DFT results

Q: What does DFT (r2SCAN) give for InIr6La12 (Im-3, No. 204)?
A: The mean Bader atomic volume of lanthanum is 27.9 Å³, the mean Bader atomic volume of iridium is 29.4 Å³ and the mean Bader atomic volume of indium is 50.5 Å³.

Q: What does r2SCAN+rVV10 give for Sr2MgTe3 (Pnma)?
A: The E_form is -1.64 eV per atom.

Task: estimate the r2SCAN+rVV10 result for C20H18B2N2O12 (P-1, No. 2).
Answer: Vzz at the B nucleus 2.96 ×10²¹ V/m², η of the EFG at B 0.22, magnitude of the B quadrupole coupling constant 2.90 MHz, maximum boron nuclear quadrupole resonance (NQR) frequency 1.46 MHz, Vzz at the N nucleus 1.95 ×10²¹ V/m² and η of the EFG at N 0.28

Task: estimate the DFT (r2SCAN) result for SnPt2Y (P21/m, No. 11).
Answer: absorption cross section per particle volume (C_abs/V) for a small sphere immersed in water, 400 to 700 nm 19 μm²/μm³ and absorption cross section per particle volume (C_abs/V) for a small sphere immersed in water, 700 to 1350 nm 4.5 μm²/μm³